DFT results

| compound | symmetry | functional | result |
|---|---|---|---|
| tetragonal Rh$_2$YSi$_2$ | #139 | r²SCAN | reflectance (450 nm) 39 %; reflectance (550 nm) 55 %; reflectance (633 nm) 56 %; reflectance (650 nm) 57 % |
| monoclinic Cd$_3$NaRbO$_4$ | #8 | HSE06 | calculated least direct gap 1.78 eV; calculated band gap with spin-orbit coupling 1.78 eV |
| triclinic V$_4$CoCuO$_{12}$ | #1 | r2SCAN+U | quadrupole coupling size (Co) 80.3 MHz; highest NQR line (Co) 16.0 MHz |
| cubic Pu$_3$MnTl$_4$O$_{12}$ | #229 | r²SCAN | effective density of valence states at 300 K 3.7e+19 per cm³; distance to the next valence band of its spin 0.20 eV; distance to the valence top of the other spin 0.50 eV |